Simulation summary

Compound  Symmetry  System  Theory  Nuclear quadrupole coupling constant CQ of ⁷³Ge [MHz]  Integrated spin magnetization in the atom's Voronoi volume [electrons]
rutile GeO2  P42/mnm  F on O's site next to a vacancy of Ge, charge -2, spin 1/2, about Cs symmetry, nucleus: Ge with 6 O at 1.75 to 1.98 Å, 4.32 Å from the atom with the most spin  DD-PBE0 on HSE06 geometries  25.2  -0.001